Simulation summary

Q: What does r²SCAN+rVV10//rev-vdW-DF2 give for the reaction MoBr2* → MoBr* + Br* on Si-terminated hexagonal MoSi2(10-11) (remark: the same calculation in rev-vdW-DF2 missed its lab check)?
A: The forward activation barrier from the adsorbed reactant is 0.44 eV.